Compound  Symmetry  System  measured  Method  Remark  Result
half-Heusler FeTaSb  #216  -  -  r2SCAN  -  bulk modulus B0 190 GPa
orthorhombic tridymite (silicon(IV) oxide)  #20  -  SiO2 (phase not stated): band gap = 8.8 eV (approximate value)  HSEsol  -  computed band-gap energy 7.28 eV
CaSrO2  #187  +2% uniaxial strain along [1-100]  -  PBE+D3  doubtful  conduction-band effective mass 0.73 m_e
SnTaS4  #10  on the lattice of TaPtS4  -  r²SCAN+rVV10  -  average DOS within approximately ±0.2 eV of the Fermi level 0.367 states/eV per atom
zirconium orthogermanate  #119  -  -  PBEsol  -  min. optical phonon freq. at Γ (imag. as negative) 153.3 cm^-1; mean high-frequency relative permittivity 4.423; directionally averaged long-wavelength refractive index 2.103; optical anisotropy Δn (ne − no) 0.022
LiInI4  R-3m  -  -  MACE-MPA-0 (machine-learned potential)  doubtful: it includes the strain energy of another functional's geometry  formation enthalpy -0.68 eV atom⁻¹
Te2SeO9  P-3m1  at 12 GPa  -  PET-OMat-S (machine-learned potential)  -  average volume per atom 12.4 Å³/atom
rhombohedral Al4C3  R-3m  +3.6% biaxial strain in the (11-20) plane  -  WC  doubtful  directionally averaged hole effective mass (harmonic mean) 0.618 m_e
GaTi2  #194  -1% uniaxial strain along [11-20]  -  PBE  -  average DOS within approximately ±0.2 eV of the Fermi level 1.188 states/eV per atom; E_strained − E_unstrained 0.723 meV per atom; uniaxial stress (+ tensile, − compressive) -1.474 GPa
SnHfSrBaO6  #216  -  -  PBEsol  -  cell length a 8.220 Å; mass density 7.392 g/cm^3; average nearest-neighbour interatomic distance 2.225 Å
HgInAlTe4  I-4  +2.4% uniaxial strain along [110]  -  PBEsol  -  computed direct gap Eg,dir 0.914 eV
ZrTi3V2N6  Pmm2  +1.6% biaxial strain in the (001) plane, other dimensions held  -  PBE  -  average DOS within approximately ±0.4 eV of the Fermi level 0.606 states/eV per atom
Ni6GeSi5  Pmm2  -1.2% biaxial strain in the (001) plane  -  GFN1-xTB (tight binding)  doubtful: it relaxed to a cell whose proportions differ from the given one's by over 8%  average volume per atom 13.1 Å³/atom
molybdenum dioxydibromide  -  freestanding sheet  -  rSCAN  -  VBM depth below vacuum 7.35 eV
NaLiTaNbO6  R3  +1% uniaxial strain along [1-100], other dimensions held  -  PBE  -  E_strained − E_unstrained 0.488 meV per atom; uniaxial stress (+ tensile, − compressive) 1.765 GPa
HfPtS4  P2/m  -  -  LDA  -  directionally averaged hole effective mass (harmonic mean) 0.592 m_e